PdZnKCl6 (C2) was studied in r2SCAN+rVV10, where its NN Pd–Cl separation equals 2.33 Å, its NN Zn–Cl separation equals 2.36 Å and its NN K–Cl separation equals 3.07 Å.
Within DFT (r2SCAN), K2CaMg5Si8O22(OH)2 (C2) is found to have a NN H–O separation of 0.96 Å, a NN Si–O separation of 1.57 Å, a NN Mg–O separation of 2.02 Å, a NN Ca–O separation of 2.38 Å and a NN K–O separation of 2.60 Å.
Within DFT (r2SCAN), LaMnAl4 (Cmcm) is found to have a NN Mn–Al separation of 2.48 Å, a nearest-neighbour Al–Al distance of 2.59 Å and a NN La–Al separation of 3.16 Å.
Au4MgY2Si3 (P-4m2) was studied in DFT (r2SCAN), where its NN Au–Si separation equals 2.39 Å, its NN Mg–Au separation equals 2.62 Å and its NN Y–Si separation equals 3.12 Å.
AuRhY2 (P4/mmm) was studied in DFT (r2SCAN), where its NN Y–Rh separation equals 2.98 Å and its NN Y–Au separation equals 3.09 Å.
Within DFT (r2SCAN), Rh3La (R-3m) is found to have a nearest-neighbour Rh–Rh distance of 2.62 Å and a NN La–Rh separation of 3.07 Å.
Sn2Ga6Zn (C2/m) was studied in DFT (r2SCAN), where its NN Zn–Ga separation equals 2.57 Å and its NN Ga–Sn separation equals 2.84 Å.
NaHoSe2 (R-3m) was studied in r2SCAN+rVV10, where its NN Ho–Se separation equals 2.84 Å and its NN Na–Se separation equals 2.99 Å.